First-principles data

atomic S adsorbate on the Mo(111) slab, S at its most stable site, 1.9 atoms/nm²; RPBE on rescaled rev-vdW-DF2 geometries (remark: the same calculation in rev-vdW-DF2 missed its lab check on pure metals); adsorption energy (S taken from gaseous H2S minus H2, negative if exothermic) -2.25 eV
Al<sub>7</sub>BN<sub>8</sub> in Cm, point defect Fe<sub>Al</sub>, chemically ordered alloy, 4b site, 4 N neighbors, mean bond length 1.90 Å; DD-RSH-CAM (remark: less sure for a partly filled d or f shell; a charge may not be stable; this method missed its lab check); transition level above valence band (+3/+2) 0.29 eV; transition level below conduction band (+3/+2) 5.60 eV
wurtzite AlN with Hf on 6.25% of the cation sites and compensating vacancies on 2.08% of the cation sites, (0001) film at 0% biaxial strain, one quasi-random Al44Hf3N48 cell, uniform polarization reversal through the layered hexagonal structure; PBEsol (remark: not checked against measurements); switching barrier 316.8 meV per formula unit; energy of the reversed state relative to the start, with the dopants left in place 2.3 meV per formula unit; spontaneous polarization (half the charge switched along c) 127.1 μC/cm²
TS of water-induced W–O bond cleavage in WO<sub>2</sub>(OH)–OWO<sub>2</sub>OH, a WO<sub>3</sub> cluster model, in aqueous solution, 2 further explicit waters, in pure water, hydrolysis; at this point: W-O breaks; B3LYP-D4/C-PCM; W-O distance (bond to the leaving group) 2.981 Å; magnitude of the imaginary frequency 43 cm-1
tetragonal (P42/nmc) Hf0.5Zr0.5O2 with Mg on 3.12% of the cation sites, compensating vacancies on 1.56% of the O sites and uncompensated vacancies on 1.56% of the O sites, stress-free, one quasi-random Zr16Hf15MgO62 cell; LDA (remark: not checked against measurements); shortest edge of the pseudocubic cell 5.013 Å; middle edge of the pseudocubic cell 5.016 Å; longest edge of the pseudocubic cell 5.089 Å
amorphous phase of In-Ga-Zn-O with 3:1:2 cation stoichiometry, Zn atom (bonded to 4 O; 3.16 Å from the defect) at interstitial H (charge -1; as a hydroxyl; nearest metals Ga at 2.4 Å, Ga at 2.5 Å, In at 2.6 Å, In at 2.7 Å and Zn at 3.2 Å); r2SCAN (remark: such values missed their lab check; a learned potential made the glass; it may ionize in a larger cell; metals trap two of the electrons, and in HSE06 such forms are almost never as stable as charge +1); quadrupole coupling C_Q of ⁶⁷Zn -16.1 MHz; field-gradient asymmetry η 0.87
ZrO<sub>2</sub> in the tetragonal P42/nmc structure with La replacing 6.25% of the cations, charge-balanced by vacancies on 1.56% of the O sites, Zr<sub>30</sub>La<sub>2</sub>O<sub>63</sub> SQS supercell, one configuration, matched to the polar phase's (001) plane at -1% biaxial strain, own lowest-energy orientation; r2SCAN (remark: the same calculation in r2SCAN+rVV10 missed its lab check); energy relative to the polar Pca21 film 5.4 meV per formula unit
gaseous MoCl5(hmds)⁻, doublet, anion of: (bis(trimethylsilyl)amido)pentachloromolybdenum; ωB97X-D3(BJ); highest Hirshfeld spin population on one Cl atom 0.05; Hirshfeld spin population on the bis(trimethylsilyl)amido ligand -0.05
4H-SiC, V<sub>Si</sub>–N<sub>C</sub> center, on a hexagonal C lattice site and a quasi-cubic Si lattice site, total spin moment 2 μB in the -1 charge state and 1 μB in the -2 charge state; r2SCAN (remark: this method missed its lab check); transition level above valence band (-1/-2) 1.95 eV; transition level below conduction band (-1/-2) 0.66 eV
Zn<sub>2</sub>SnO<sub>4</sub> (P<sub>4122</sub>) doped to 3.1×10²¹ cm⁻³ with Si on the Zn sublattice (12.5% of sites), periodic neutral doping, 4 O neighbour shell, cell fixed at the r2SCAN lattice of the undoped host, site symmetry 1; r2SCAN (remark: not checked against measurements; the host is distorted throughout the cell); lattice strain along c if the cell were freed 0.029 %; lattice strain perpendicular to c if the cell were freed 0.425 %; linear lattice strain per dopant density 0.95 Å³; calculated change in the band gap from the dopants' lattice strain alone -0.028 eV
Co(CO)<sub>4</sub>(ads) → Co(CO)<sub>3</sub>(ads) + CO(ads) on CoSi(100) (Co/Si termination, Co precoverage 20.5 nm⁻²), 1.17 nm² of surface per periodic cell; r2SCAN+rVV10//rev-vdW-DF2 (remark: the same calculation in rev-vdW-DF2 missed its lab check on clean surfaces' barriers; the energy of spin polarization is rev-vdW-DF2's; an adsorbed state may be short-lived; it may split as it lands; the slab's lower magnetic state isn't used; the top lies below the separated reactants or products); activation barrier from the adsorbed reactant -0.02 eV
reaction CH3OH* → CH3* + OH* on Ru(10-15) precovered with 2.4 Me-amd per nm², 1.69 nm² cell, Me-amd: N,N'-dimethylacetamidinate; harmonic transition-state theory on rev-vdW-DF2 (remark: this method missed its lab check on clean surfaces' barriers); log10 of the forward rate constant in s⁻¹ (200 °C) -1.0; log10 of the forward rate constant in s⁻¹ (300 °C) 1.6; log10 of the forward rate constant in s⁻¹ (400 °C) 3.4; log10 of the backward rate constant in s⁻¹ (300 °C, per site at unit coverages) -7.0; log10 of the reaction probability per collision from the gas (300 °C, if the layer doesn't block it) -9.4
RuTi in Pm-3m, Zr migration by the vacancy mechanism, on Ti's site, paired with a vacancy of Ti; PBEsol on r2SCAN geometries (remark: the same calculation in r2SCAN missed its lab check; an upper bound); activation energy of diffusion at a fixed vacancy concentration 2.49 eV
a-GaZnO (Ga:Zn = 1:1), O atom (bonded to 1 Ga and 2 Zn; 2.60 Å from the defect) at interstitial H (charge -1; as H on metal; nearest metals Zn at 1.7 Å, Ga at 1.8 Å, Zn at 2.6 Å, Ga at 2.7 Å and Zn at 2.7 Å); LAK on r2SCAN geometries (remark: such values missed their lab check; a learned potential made the glass; usually not the lowest form at this charge; the sign means little, as η is near 1); quadrupole coupling C_Q of ¹⁷O -3.14 MHz
Cu in Fm-3m, point defect Be<sub>Cu</sub>; optB86b-vdW on r2SCAN geometries (remark: not checked against measurements); solution energy (against bulk Be) 0.08 eV
bare m-HfO<sub>2</sub>(-111) surface, C atom (bonded to 3 H and C; one of 2 alike) of intact adsorbed AlMe2(OiPr), adsorbate coverage of 0.76 per nm²; HSE06 ΔSCF on r2SCAN+rVV10 geometries (remark: not checked against measurements); core-level C 1s binding-energy shift (relative to C bonded to 3 H and C in gaseous AlMe2(OiPr)) -0.36 eV
quartz (SiO<sub>2</sub>) in P3<sub>2</sub>21, S<sub>O</sub>–As<sub>Si</sub> center, lowest-energy configuration for each charge state; HSE06 (remark: the supercell may bias an open shell's anisotropy; not checked against measurements); lowest principal value of the elastic dipole (positive if it expands the crystal) (charge 0) 4.7 eV; middle principal value of the elastic dipole (positive if it expands the crystal) (charge 0) 6.0 eV; highest principal value of the elastic dipole (positive if it expands the crystal) (charge 0) 8.9 eV
bilayer of WSiGeN4 (N-Si-N-W-N-Ge-N from the bottom) on WSiGeN4 (N-Ge-N-W-N-Si-N from the bottom) in AbBcBbA BcCaCcB stacking, stacking order: bottom → top, anions: uppercase; HSE06 on r2SCAN+rVV10 geometries (remark: not checked against measurements); mean electrostatic potential at the upper layer's atoms minus the lower's 148.8 mV
OsAl in Pm-3m, vacancy-mediated migration of Ta, from substitutional Ta on the Os sublattice plus an Os vacancy, the most stable pair having Ta on an Al site; r2SCAN (remark: not checked against measurements; an upper bound; activation energies built on it missed their lab check); migration barrier (in all three dimensions) 3.60 eV; top of the highest hop in which the guest moves (above the lowest guest-vacancy pair) 2.47 eV
regular Si atom (as a self-trapping site) near the interface of amorphous HfO2 on amorphous SiO2, 2.9 Å from interface 1 in a-SiO<sub>2</sub>, coordinated by 4 O; r2SCAN (remark: one site in one model; one charge is only metastable; the same calculation in HSE06 missed its lab check); transition level above valence band of amorphous HfO2 (0/-1) 5.36 eV
bare rutile SnO2(110), ordered monolayer of the phosphonic acid C6H7O3P (R-PO(OH)2 → RPO3H* + H*, R = phenyl, H* on a surface anion), 2.33 molecules per nm², 1 per cell; optB88-vdW on rev-vdW-DF2 geometries (remark: not checked against measurements; sensitive to the slab's thickness; protons moved, so the layer isn't quite the equation's product); reaction energy per molecule (from the uncoated surface and the gas, negative if favourable) -4.10 eV
rock-salt MgO, V<sub>O</sub>–N<sub>O</sub> center, charge 0, spin 1/2, about C2v symmetry, nucleus: Mg with 5 O at 2.02 to 2.09 Å, with the most spin, mean of 2 alike; HSE06; quadrupole coupling eQVzz/h of ²⁵Mg 5.67 MHz; field-gradient asymmetry η 0.06; net spin on the atom (in its Voronoi cell) 0.140 electrons; net s spin on the atom (in its PAW sphere) 0.006 electrons; net p spin on the atom (in its PAW sphere) 0.008 electrons; net d spin on the atom (in its PAW sphere) 0.003 electrons
one nitrogen atom introduced into the amorphous W<sub>4</sub>N structure, one simulation cell, highest-energy saddle on the lowest-barrier system-spanning path, near neighbours W 1.96, 2.00, 2.04, 2.12 Å, without ZPE; PBEsol on rescaled r2SCAN geometries (remark: not checked against measurements; exchange with the host's own atoms wasn't searched, and may be easier; for H in metallic glasses such barriers are mostly above the measured ones; a learned potential made the glass); activation energy of permeation (per atom, from N2 gas) 0.17 eV; activation energy of diffusion 1.74 eV
Sn-doped SrZrO<sub>3</sub> perovskite (4 Sn replacing Zr per 8 f.u.), single SQS, zero stress, space group P-1; DD-PBE0 on r2SCAN+rVV10 geometries (remark: not checked against measurements); calculated band gap 5.53 eV
diamond cubic Si, O<sub>i</sub>–Pt<sub>Si</sub> center, lowest-energy configuration for each charge state; HSE06; lowest principal value of the elastic dipole (positive if it expands the crystal) (charge +1, Fermi level at the valence band top) -0.2 eV; middle principal value of the elastic dipole (positive if it expands the crystal) (charge +1, Fermi level at the valence band top) 1.8 eV; highest principal value of the elastic dipole (positive if it expands the crystal) (charge +1, Fermi level at the valence band top) 18.4 eV
SiH3SiH2SiH2 adsorbed on Si-terminated tetragonal MoSi2(112) precovered with 3.6 (Cp) per nm², 1.65 nm² cell; rev-vdW-DF2 (remark: this method missed its lab check on clean surfaces; the layer rearranges into a higher form than its reference, and a lower one may exist; the search may have missed a lower arrangement of the layer; the clean surface's cell may differ in width); change in adsorption energy from the clean surface (positive if weaker) 0.95 eV
B3 AlAs, point defect H<sub>i</sub>, N↑ − N↓ equivalent to 0 μB at q = +1 and 1 μB at q = 0; HISS (remark: one charge is never the lowest (negative U); one vibration describes it poorly; such barriers missed their lab check, and real ones can be far lower); classical capture barrier from the configuration-coordinate curves (hole capture at charge 0) 0.00 eV
RuO<sub>2</sub>/o-Hf<sub>0.5</sub>Zr<sub>0.5</sub>O<sub>2</sub>/RuO<sub>2</sub> stack in short circuit ((001)-oriented Pca2_1 film, O-terminated (100) electrodes), 10 cation planes thick, ordered alloy, rutile RuO2 strained to fit the film, abrupt single-domain model, polarization counted from cubic fluorite; LDA on r2SCAN+rVV10 geometries (remark: not checked against measurements; sensitive to spin); out-of-plane electric field in the film (negative if it opposes the polarization) -6.5 MV/cm
reaction intermediate of In(CH<sub>3</sub>)<sub>3</sub>(g) + Si<sub>2</sub>Cl<sub>6</sub>(g) → In(SiCl<sub>3</sub>)(CH<sub>3</sub>)<sub>2</sub>(g) + SiCl<sub>3</sub>CH<sub>3</sub>(g), singlet, whose only reacting bonds are the old Si-Si and the new Si-C; PW6B95-D3(BJ)//ωB97X-D3(BJ) (remark: not checked against measurements); enthalpy at 298 K relative to the separated reactants 27.6 kJ/mol
amorphous In-Zn oxide (In:Zn = 1:5), Zn atom (bonded to 5 O at 1.99 to 2.16 Å), defect-free, quenched sample 5; LAK on r2SCAN geometries (remark: such values missed their lab check; a learned potential made the glass; the sign means little, as η is near 1); quadrupole coupling C_Q of ⁶⁷Zn 11.6 MHz
Si nitride Si-N bond cleavage by HF<sub>2</sub>⁻ (Si(NH<sub>2</sub>)<sub>2</sub>(OH)-NHSiH<sub>3</sub> cluster, aqueous phase), 2 additional explicit water molecules, 1 M etchant, associative mechanism; r2SCAN-D4/SMD//B3LYP-D4 (remark: this method missed its lab check); Gibbs energy of the reactant complex relative to the separated reactants (25 °C) 3.9 kJ/mol; Gibbs energy of the first transition state relative to the separated reactants (Si-F forms, 25 °C) 39.4 kJ/mol; Gibbs energy of the first intermediate relative to the separated reactants (adduct, 25 °C) -35.2 kJ/mol; Gibbs energy of the second transition state relative to the separated reactants (Si-F forms, 25 °C) 33.9 kJ/mol; Gibbs energy of the second intermediate relative to the separated reactants (adduct, 25 °C) 3.6 kJ/mol; Gibbs energy of the third transition state relative to the separated reactants (H transfer, 25 °C) 17.1 kJ/mol
Ge at the coincidence boundary between Mo (110) and TiN (001), 0.84 nm² of interface per solute atom, surface cell ratio 12:10, relative rotation 26.2°, residual TiN strain -1.9% / -4.1%; r2SCAN (remark: not checked against measurements; an idealized interface, with no sites tried inside the TiN; the fracture surfaces are metastable); free-surface segregation energy from a substitutional site in bulk Mo (negative if bound) (solute on the TiN fracture surface) 0.72 eV